Simulation summary

[HSE06 hybrid DFT] wurtzite Al0.75Sc0.25N with In on 8.33% of the cation sites, stress-free, one quasi-random Al32Sc12In4N48 cell, single domain (remark: the same calculation in r2SCAN+rVV10 missed its lab check): piezoelectric charge coefficient (d33) = 13.5 pm/V, piezoelectric charge coefficient (d31) = -5.2 pm/V, piezoelectric charge coefficient (d15) = -3.0 pm/V, d33,f (clamped film, along c) = 8.28 pm/V
[DFT-LDA] wurtzite Al0.83Sc0.17N with 2.08% La on the cation sublattice, stress-free, Al39Sc8LaN48 SQS supercell, one configuration, monodomain (remark: the same calculation in r2SCAN+rVV10 missed its lab check): piezoelectric charge coefficient (d33) = 13.3 pm/V, piezoelectric charge coefficient (d31) = -5.1 pm/V, piezoelectric charge coefficient (d15) = -4.1 pm/V, d33,f (clamped film, along c) = 8.20 pm/V